r2SCAN predicts that CaAl9ZrO15(BO3) (P63/m) has a lattice thermal conductivity along a at 300 K by the Boltzmann equation in r2SCAN of 5.43 W/(m K), a lattice thermal conductivity along b at 300 K by the Boltzmann equation in r2SCAN of 5.43 W/(m K), a lattice thermal conductivity along c at 300 K by the Boltzmann equation in r2SCAN of 8.46 W/(m K), a free path beyond which half of the heat is carried at 300 K by the Boltzmann equation in r2SCAN of 30.0 nm, a mean lattice thermal conductivity with one isotope of each element at 300 K by the Boltzmann equation in r2SCAN of 6.55 W/(m K) and a share of the heat-carrying phonons' scattering that is by four-phonon collisions at 300 K by the Boltzmann equation in r2SCAN of 3.8 %.
r2SCAN predicts that Li8TiS6 (P63cm) has a lattice thermal conductivity along a at 300 K by the Boltzmann equation in r2SCAN of 3.89 W/(m K), a lattice thermal conductivity along b at 300 K by the Boltzmann equation in r2SCAN of 3.89 W/(m K), a lattice thermal conductivity along c at 300 K by the Boltzmann equation in r2SCAN of 3.33 W/(m K), a free path beyond which half of the heat is carried at 300 K by the Boltzmann equation in r2SCAN of 46.4 nm, a mean lattice thermal conductivity with one isotope of each element at 300 K by the Boltzmann equation in r2SCAN of 3.78 W/(m K) and a share of the heat-carrying phonons' scattering that is by four-phonon collisions at 300 K by the Boltzmann equation in r2SCAN of 6.9 %.
r2SCAN predicts that AuInZr (F-43m, No. 216) has a lattice thermal conductivity along a at 300 K by the Boltzmann equation in r2SCAN of 12.79 W/(m K), a lattice thermal conductivity along b at 300 K by the Boltzmann equation in r2SCAN of 12.79 W/(m K), a lattice thermal conductivity along c at 300 K by the Boltzmann equation in r2SCAN of 12.79 W/(m K), a free path beyond which half of the heat is carried at 300 K by the Boltzmann equation in r2SCAN of 72.9 nm, a mean lattice thermal conductivity with one isotope of each element at 300 K by the Boltzmann equation in r2SCAN of 12.90 W/(m K) and a share of the heat-carrying phonons' scattering that is by four-phonon collisions at 300 K by the Boltzmann equation in r2SCAN of 5.6 %.
r2SCAN gives C (Fd-3m) a lattice thermal conductivity along a at 300 K by the Boltzmann equation in r2SCAN of 2320.69 W/(m K), a lattice thermal conductivity along b at 300 K by the Boltzmann equation in r2SCAN of 2320.69 W/(m K), a lattice thermal conductivity along c at 300 K by the Boltzmann equation in r2SCAN of 2320.69 W/(m K), a free path beyond which half of the heat is carried at 300 K by the Boltzmann equation in r2SCAN of 631.6 nm, a mean lattice thermal conductivity with one isotope of each element at 300 K by the Boltzmann equation in r2SCAN of 3327.66 W/(m K) and a share of the heat-carrying phonons' scattering that is by four-phonon collisions at 300 K by the Boltzmann equation in r2SCAN of 1.0 %. In experiments on it, the thermal conductivity is 2000 W/(m K) (diamond) and the thermal conductivity is 2000 W/(m K) (diamond, type I).